First-principles data

formula  symmetry  case  method  remark  result
HCHO* decomposition to HCO* and H* on the (111) face of rhodium carrying 1.9 acetylacetonate groups per square nanometer  -  1.57 nm² cell, acac: acetylacetonate  rev-vdW-DF2  not checked against measurements  ΔE_rxn (species adsorbed separately) -0.37 eV
single Sr atom on free-standing monolayer 1H-MoSe2 with a V_MoSe3 vacancy complex (one Mo and three neighbouring Se, cut from the upper face)  -  -  rev-vdW-DF2 on r²SCAN+rVV10 geometries  not checked against measurements; leaving the opening costs more  through-sheet diffusion barrier from above, starting at the landing site 1.28 eV; Ea for penetration of the sheet from below, from the landing site 1.29 eV; ΔE‡ for passage through the sheet from the most stable site 1.57 eV
atomic Cl adsorbed on Si-terminated Mo3Si(110) precovered with 8.9 Cl per nm²  -  1.35 nm² of surface per periodic cell  r²SCAN+rVV10//rev-vdW-DF2  the same calculation in rev-vdW-DF2 missed its lab check on clean surfaces; the layer rearranges into a higher form than its reference, and a lower one may exist  adsorption energy E_ads (negative = bound) -2.18 eV; adsorption energy relative to that on the clean surface (positive = destabilized) 1.17 eV
clean Ru(0001)  -  band of the symmetric Ti-Cl stretch of Cl bonded to Ru and Ti (mixed with the Ti-Cl stretch of Cl bonded to two Ru and Ti; Ru-Ti stretch of Ti bonded to three Cl and Ru; one mode per cell) at the reacting site after the step TiCl4 → TiCl3* + Cl*, cell covering 1.0 square nanometres  r²SCAN+rVV10  the product may have lower forms  average length of the stretching bonds 2.328 Å; Cartesian interatomic force constant along the bond 7.2 eV/Å²; fraction of the band's vibrational character from the assigned motion 44 %
amorphous indium gallium zinc oxide with an atomic ratio of In:Ga:Zn = 3:1:2  -  O atom (of a hydroxyl; neighbours Ga at 1.86 Å (which has 5 O), In at 2.11 Å (6 O); H at 1.015 Å; 1.01 Å from the defect) at interstitial H (charge +1; as a hydroxyl; nearest metals Ga at 2.3 Å, In at 2.7 Å, In at 2.7 Å, In at 2.9 Å and In at 2.9 Å)  LAK on r²SCAN geometries  such values missed their lab check; a learned potential made the glass; includes a lasting rearrangement of the glass  C_Q(¹⁷O) 5.64 MHz; electric-field-gradient (EFG) asymmetry η 0.59
zinc indium gallium oxide ZnInGaO4  R3m, no. 160  potassium atom occupying an indium lattice site (K_In), ordered host, defect charge -2, defect density 1E20/cm³, carrier scattering of phonons omitted, direction-averaged  HSE06 (partly with r²SCAN force constants) + T-matrix and Boltzmann transport  the same calculation in r2SCAN missed its lab check on dopants that give free carriers; the defect's scattering is probably a little low; the real, disordered material conducts heat much less well  kL (T = 200 K) 34.7 W m⁻¹ K⁻¹; kL (T = 400 K) 15.5 W m⁻¹ K⁻¹; kL (T = 600 K) 10.0 W m⁻¹ K⁻¹
amorphous In2O3 (a-In2O3)  -  O atom (bonded to 4 In at 2.13 to 2.19 Å), no defects, quench #7  LAK on r²SCAN geometries  such values missed their lab check; a learned potential made the glass  C_Q(¹⁷O) -2.40 MHz
β-Si3N4(0001) slab with 6.0 NH2 and 6.0 NH surface sites per nm²  -  reaction N-H* + Ta(NtBu)(NMe2)3 → N-Ta(NtBu)(NMe2)2* + HNMe2 (first ligand exchange), calculated in a cell of 1.50 square nanometers  r²SCAN+rVV10  this method missed its lab check on barriers  intrinsic activation energy (adsorbed state to transition state) 0.71 eV; saddle-point energy relative to the reactant asymptote -0.21 eV; E(TS) − E(adsorbed products) 0.61 eV; overall energy barrier including desorption (largest rise from any state to a subsequent one) 0.71 eV
gallium phosphide GaP  -  vacancy–sulfur defect pair (V_Ga–S_P), charge 0, spin 1, about C3v symmetry, nucleus: Ga with 4 P at 2.36 Å, 4.59 Å from the atom with the most spin, mean of 6 alike  DD-PBE0 on HSE06 geometries  the isotropic part lacks core polarization  Fermi contact term for ⁶⁹Ga -4.36 MHz; ⁶⁹Ga anisotropic hyperfine parameter b (A∥ = a + 2b) -0.12 MHz
amorphous Ga-Zn oxide (Ga:Zn = 1:2)  -  O atom (bonded to 1 Ga and 3 Zn at 1.88 to 2.13 Å), defect-free, quenched sample 7  LAK on r²SCAN geometries  such values missed their lab check; a learned potential made the glass  C_Q(¹⁷O) 3.25 MHz
clean W(110)  -  N atom (bonded to 2 H, and to 2 W of the surface) of intact adsorbed NH2, adsorbed at an areal density of 0.88/nm²  r²SCAN ΔSCF on r²SCAN+rVV10 geometries  its lab check passed, but had no case like this; at best metastable, as a reacted form is lower  BE(N 1s) relative to the Fermi edge with single-line experimental calibration 398.18 eV
(V_As + H) near the interface of cation-terminated In0.5Ga0.5As(001) with overlying Al2O3  -  2.0 Å into In0.5Ga0.5As from interface 1 (cation-terminated top (001) face of In0.5Ga0.5As, in contact with Al2O3)  TASK  one site in one model; a metastable level in HSE06; the passivant doesn't stay bonded at the defect; includes a wider rearrangement of the stack; its depth differs with its charge; the same calculation in HSE06 missed its lab check  thermodynamic charge transition level ε(+2/+1) referenced to the In0.5Ga0.5As valence band maximum 0.30 eV